Computed values

According to rev-vdW-DF2, dimorphite (tetraarsenic trisulfide) [Pnma] (at 1 GPa) has a CBM effective mass of 0.74 m₀.
At the r2SCAN+D3(BJ) level, CI3F3Sn [C2/m] shows a CBM effective mass of 1.18 m₀.
At the DFT-r2SCAN level, In3GaAl3N7 [R3m] shows a CBM effective mass of 0.17 m₀.
At the mBJ level, La2YIn3S6 [C2/m] (+2.25% biaxial strain in the (010) plane) (remark: doubtful) shows a CBM effective mass of 2.84 m₀.
At the vdW-DF2 level, Sc2SSe2 [R3m] shows a CBM effective mass of 0.97 m₀.
According to HSEsol, AuAlGeSe4 [I-4] has a CBM effective mass of 0.16 m₀.
According to vdW-DF-cx, ordered Zn0.8Hg0.2Se0.2Te0.8 [P1] (+1.6% biaxial strain in the (001) plane) has a CBM effective mass of 0.06 m₀.
According to r2SCAN+D3(BJ), C7H5Br2NO2 [P-1] (+3% uniaxial strain along [001]) (remark: doubtful) has a CBM effective mass of 6.40 m₀.
According to r2SCAN+D3(BJ), Bi5SbS4Te5 [P3m1] has a CBM effective mass of 0.20 m₀.
According to DFT (LDA), C6H8N8O8 [C2/m] (at 1.5 GPa) has a CBM effective mass of 1.47 m₀.
At the DFT-PBEsol level, ordered CsAl0.5Ga0.5C2O6 [P-1] shows a CBM effective mass of 1.33 m₀.
At the DFT-r2SCAN level, NaIn3As2Se2 [P-4m2] (on the lattice of CuIn3As2Se2) shows a CBM effective mass of 0.10 m₀.
According to TPSS, ordered Sn0.2Ge0.8S0.6Te0.4 [R3m] (+2.4% biaxial strain in the (0001) plane) has a CBM effective mass of 0.33 m₀.
According to WC, CaMnCl6 [R-3] has a CBM effective mass of 2.99 m₀.
According to DFT-HSE06, CaAgTeF [P4/nmm] (+1% uniaxial strain along [001]) has a CBM effective mass of 0.24 m₀.
According to DFT (LDA), ordered MgSe0.5S0.5 [P-4m2] (-3% uniaxial strain along [100], other dimensions held) has a CBM effective mass of 0.24 m₀.
According to LDA+U, eriochalcite (H4CuO2Cl2) (at 5 GPa) (remark: doubtful) has a CBM effective mass of 1.77 m₀.
At the optPBE-vdW level, InAl3P2SbAs [Cm] (+1% biaxial strain in the (100) plane) shows a CBM effective mass of 0.14 m₀.
According to DFT-PBEsol, La2S2HF [P-6m2] has a CBM effective mass of 0.43 m₀.
At the r2SCAN+D3(BJ) level, C18H8B2N4O4 [P-1] (remark: doubtful) shows a CBM effective mass of 2.49 m₀.
At the DFT-HSE06 level, BaCdAsF [P4/nmm] (+1.5% uniaxial strain along [001]) shows a CBM effective mass of 0.26 m₀.
At the DFT-PBEsol level, CaBiSe2F [P4/nmm] shows a CBM effective mass of 0.15 m₀.
According to TPSS, GaAl2P2As [P3m1] has a CBM effective mass of 0.40 m₀.
According to DFT-HSE06, ScCsTe2O8 [P-3m1] (on the lattice of ScCsSe2O8) has a CBM effective mass of 0.55 m₀.
At the rVV10 level, C6H6N2O2Te [P-1] (-1% biaxial strain in the (001) plane) shows a CBM effective mass of 2.20 m₀.
According to DFT (LDA), spinel dilithium molybdate has a CBM effective mass of 2.19 m₀.
According to SCC-DFTB+LJ (tight binding), C14H8S2 [P2_1/c] (at 4 GPa) has a CBM effective mass of 3.05 m₀.
According to DFT-r2SCAN, wolframite indium orthoniobate (+2% biaxial strain in the (001) plane, other dimensions held) has a CBM effective mass of 1.11 m₀.
At the DFT-PBEsol level, Ta2SnO6 [C2/c] (at 10 GPa) (remark: doubtful) shows a CBM effective mass of 1.61 m₀.
According to DFT (LDA), Cd5MgS5Se [Cm] has a CBM effective mass of 0.12 m₀.
According to HSE06+D3(BJ), C8H7ClO2Ru [P-1] (+3% biaxial strain in the (001) plane, other dimensions held) has a CBM effective mass of 2.76 m₀.
According to TASK, CuScTe2 [P-4m2] has a CBM effective mass of 1.02 m₀.